* RhCo [P-6m2, #187]: LDA N(E) within ~0.2 eV of EF 1.412 states/eV per atom, mean magnitude of the group velocity on the Fermi surface 3.053 10⁵ m/s, spin polarization around the Fermi energy 1.64 %, max. atomic spin moment ms 1.801 Bohr magnetons
* Bi2SbCl [R-3m, #166]: PBEsol N(E) within ~0.2 eV of EF 0.632 states/eV per atom, mean magnitude of the group velocity on the Fermi surface 6.966 10⁵ m/s
* Pd2NiPtGe4 [Pm, #6], biaxially strained by -1.6% in the (001) plane: PBE N(E) within ~0.2 eV of EF 0.334 states/eV per atom
* VPtTe4 [P2/m, #10]: PBE N(E) within ~0.2 eV of EF 0.586 states/eV per atom, spin polarization around the Fermi energy 46.25 %, max. atomic spin moment ms 1.548 Bohr magnetons
* tantalum(IV) selenide (TaSe2) [R-3m, #166]: LDA N(E) within ~0.2 eV of EF 0.531 states/eV per atom, mean magnitude of the group velocity on the Fermi surface 5.293 10⁵ m/s
* palladium (Pd) [Fm-3m, #225], (110) biaxial strain, ε∥ = -3%, ε⊥ = 0: PBEsol N(E) within ~0.2 eV of EF 1.953 states/eV per atom, mean magnitude of the group velocity on the Fermi surface 3.250 10⁵ m/s, E(ε) − E(0) 40.20 meV/atom, average in-plane stress (σxx + σyy)/2 (tensile > 0) -16.34 GPa
* zirconium(IV) telluride (ZrTe2), two-dimensional (2D) nanosheet, uniaxial Δa/a0 = -0.5%, with a the shortest lattice vector: LDA N(E) within ~0.2 eV of EF 0.317 states/eV per atom, E(ε) − E(0) 0.109 meV/atom, 2D uniaxial stress σ (positive in tension) -0.260 N/m
* PtCu5 [C2/m, #12], +1% axial strain in the [001] direction: r2SCAN N(E) within ~0.2 eV of EF 0.297 states/eV per atom, E(ε) − E(0) 0.422 meV/atom, uniaxial stress (+ tensile, − compressive) 1.183 GPa
* Ti3PdSi4 [Pm, #6], (001) biaxial strain, ε∥ = +2%, ε⊥ = 0: r2SCAN N(E) within ~0.2 eV of EF 0.602 states/eV per atom, E(ε) − E(0) 12.07 meV/atom, average in-plane stress (σxx + σyy)/2 (tensile > 0) 6.537 GPa
* Zn2SbBr [P3m1, #156]: r²SCAN+D4 N(E) within ~0.2 eV of EF 0.130 states/eV per atom
* FeCl2 [R-3m], +1.5% biaxial strain in the (0001) plane: PBEsol N(E) within ~0.2 eV of EF 0.818 states/eV per atom, mean magnitude of the group velocity on the Fermi surface 1.487 10⁵ m/s, spin polarization around the Fermi energy -100 %, max. atomic spin moment ms 3.428 Bohr magnetons; vs measured: unstrained FeCl2 (hexagonal, R-3m): ordered moment = 4.4 μB (for Fe, neutron diffraction)
* nickel monoaluminide (NiAl) [P6_3/mmc, #194]: PBEsol N(E) within ~0.2 eV of EF 0.322 states/eV per atom, orientationally averaged unscreened plasma frequency 5.909 eV, basal-plane Drude plasma energy ħω_p 4.737 eV, Drude plasma energy ħω_p along the c axis 7.737 eV, ⟨ρλ⟩ (orientational average) 10.65 10⁻¹⁶ Ω m², basal-plane ρλ 14.70 10⁻¹⁶ Ω m²